Simulation summary

| compound | system | theory | remark | ΔγGB (specific resistance change from the clean GB) [fΩ m²] | area-specific resistance [fΩ m²] | average reflection probability R for electrons incident from the (1 -5 5) grain [%] | average reflection probability R for electrons incident from the (-7 -1 1) grain [%] | Landauer–Büttiker conductance per unit area [×10¹⁵ S/m²] |
|---|---|---|---|---|---|---|---|---|
| interstitial C at the asymmetric 61.9° grain boundary (1 -5 5)/(-7 -1 1) (Σ17) in bcc Mo | site ranked 1 of 64 from the most stable by a learned potential, 0.71 solute atoms per nm² | r2SCAN + Landauer transport | this method missed its lab check on pure metals' clean boundaries | 0.063 | 1.01 | 53.7 | 56.2 | 0.5415 |